DFT results

Calculations on KAuS3 (C2/c, no. 15) with OFR2 yield an effective mass of electrons of 0.80 m_0.

With TM, we obtain for Fe5Co3 (Im-3m, no. 229) (remark: doubtful: it includes the strain energy of another functional's geometry) an E_form of -0.10 eV per atom.

Calculations on a (100)-oriented SrRuRhP2 surface (I-4m2, no. 119) (7.9 Å thick) with HSE03 yield a DOS within ~0.2 eV of EF of 0.310 states/eV per atom.

Calculations on Si substituting for Bi in La7Bi2SbN2 (I4/mmm) (1 in 4) with r2SCAN yield a substitution energy of 1.28 eV.

Calculations on a neutral Cu-on-Pd antisite in Pd4Cu5 (Immm) (27-atom cell) with r2SCAN yield a mean radial displacement of the defect's first coordination shell (positive outward) of -0.031 Å and a maximum host-atom displacement Δr_max of 0.073 Å.

With PBEsol, we obtain for Ca2Ni (Cmcm, no. 63) a DOS within ~0.2 eV of EF of 0.708 states/eV per atom.

Calculations on Nb3V (Fm-3m, no. 225) with PBEsol yield a DOS within ~0.4 eV of EF of 1.497 states/eV per atom.

Calculations on Li2IrCl6 (R-3, no. 148) with rVV10 yield a DOS within ~0.2 eV of EF of 0.686 states/eV per atom, an electron spin polarization in an energy window around EF of -60.07 %, an arithmetic mean of the Voigt and Reuss shear moduli of 11.50 GPa, a Young's modulus (Voigt–Reuss–Hill average) of 29.49 GPa, an elastic constant C11 of 51.17 GPa and an elastic constant C12 of 16.88 GPa.